Simulation summary

According to PBEsol, a neutral sulfur vacancy in TlAlSSe (R3m) (28 atoms per supercell, pure elements as reference) has a defect formation energy of 2.36 eV. At the PBEsol level, a neutral arsenic vacancy (site 3 of 5) in Al$_4$BAs$_5$ (Cm) (30 atoms per supercell, pure elements as reference) (remark: doubtful: it includes the strain energy of another functional's geometry) shows a defect formation energy of 3.36 eV. At the MACE-MPA-0 (machine-learned potential) level, a neutral selenium vacancy in NbSSe (P$\bar{6}$m2) (24 atoms per supercell, pure elements as reference) (remark: doubtful: it includes the strain energy of another functional's geometry) shows a defect formation energy of 2.72 eV. According to r2SCAN, a neutral germanium vacancy in Si$_2$CGe (P3m1) (36 atoms per supercell, pure elements as reference) (remark: doubtful: it includes the strain energy of another functional's geometry) has a defect formation energy of -1.73 eV. At the r2SCAN+rVV10 level, a neutral platinum vacancy in Pt$_2$Pd$_2$GeSi (Pmmm) (24 atoms per supercell, pure elements as reference) (remark: doubtful: it includes the strain energy of another functional's geometry) shows a defect formation energy of 1.62 eV. At the SevenNet-l3i5 (machine-learned potential) level, a neutral Si vacancy (site 6 of 7) in TaW3GeSi7 (Cm) (36-atom cell, from the pure elements) shows a defect formation energy of 1.54 eV. At the r2SCAN level, a neutral Ge-on-C antisite (next to 3 C and 1 Ge) in GeC7 (P-43m) (64-atom cell, Ge-rich) shows a defect formation energy of 5.19 eV. According to PBE+D3, a neutral Si interstitial in Ga2SiO5 (Pnma) (32-atom cell, from the pure elements) (remark: doubtful: it includes the strain energy of another functional's geometry) has a defect formation energy of 3.91 eV. At the LDA level, a neutral Y vacancy in YIr2Si2 (I4/mmm) (25-atom cell, from the pure elements) shows a defect formation energy of 4.56 eV. According to PBEsol, a neutral carbon vacancy (next to 3 Ta and 3 Zr) in ZrTa$_2$C$_3$ (P$\bar{3}$m1) (24 atoms per supercell, pure elements as reference) has a defect formation energy of 1.12 eV. At the SevenNet-l3i5 (machine-learned potential) level, a neutral Sc vacancy (site 1 of 4) in Sc3InN4 (C2/m) (32-atom cell, from the pure elements) shows a defect formation energy of 6.94 eV. According to MACE-MPA-0 (machine-learned potential), a neutral In vacancy (site 3 of 3) in In3AlO6 (R3) (40-atom cell, from the pure elements) has a defect formation energy of 6.40 eV. At the AM05 level, a neutral zirconium vacancy (site 3 of 3) in Zr$_3$CN$_2$ (P$\bar{3}$m1) (36 atoms per supercell, pure elements as reference) (remark: doubtful: it includes the strain energy of another functional's geometry) shows a defect formation energy of 3.90 eV. According to rev-vdW-DF2, a neutral silicon vacancy (site 4 of 4) in ZrTiSi$_4$ (Amm2) (30 atoms per supercell, pure elements as reference) (remark: doubtful: it includes the strain energy of another functional's geometry) has a defect formation energy of 1.54 eV. According to r2SCAN, a neutral chlorine vacancy in a sheet of LuInAsCl (36 atoms per supercell, pure elements as reference) (remark: doubtful: it includes the strain energy of another functional's geometry) has a defect formation energy of 4.62 eV. At the r2SCAN level, a neutral aluminum vacancy in B2 AlRh (32-atom cell, Rh-rich growth conditions) shows a defect formation energy of 0.08 eV. At the PET-MAD-S 1.6 (machine-learned potential) level, a neutral S vacancy in Pt2SSe3 (Pm) (24-atom cell, from the pure elements) (remark: doubtful: it includes the strain energy of another functional's geometry) shows a defect formation energy of 1.86 eV. At the PBE level, a neutral Nb interstitial in LaYNb2O8 (C2) (24-atom cell, from the pure elements) shows a defect formation energy of 2.83 eV. At the PBE level, a neutral antimony vacancy in zinc-blende InSb (F$\bar{4}$3m) (32-atom cell, Sb-rich growth conditions) (remark: doubtful) shows a defect formation energy of 2.18 eV. At the PET-OMAD-S (machine-learned potential) level, a neutral gold vacancy (next to 3 Ag, 6 Au and 2 In) in Au$_3$AgIn (P3m1) (30 atoms per supercell, pure elements as reference) shows a defect formation energy of 0.40 eV. At the PET-OMAD-S+D3(BJ) (machine-learned potential) level, a neutral Al-on-In antisite (site 3 of 5) in In5AlP2As4 (Pm) (24-atom cell, from the pure elements) shows a defect formation energy of -0.51 eV. According to LDA, neutral lithium at an interstitial site in TiSiO$_4$ (I$\bar{4}$) (24 atoms per supercell, pure elements as reference) (remark: doubtful: it includes the strain energy of another functional's geometry) has a defect formation energy of -0.06 eV. At the PBEsol+D3(BJ) level, a neutral cadmium vacancy (site 2 of 6) in Cd$_6$SSe$_5$ (Cm) (24 atoms per supercell, pure elements as reference) (remark: doubtful: it includes the strain energy of another functional's geometry) shows a defect formation energy of 3.84 eV. At the MACE-MPA-0+D3(BJ) (machine-learned potential) level, a neutral silicon vacancy (site 2 of 2) in SnSi$_2$C$_3$ (P3m1) (24 atoms per supercell, pure elements as reference) shows a defect formation energy of 5.59 eV.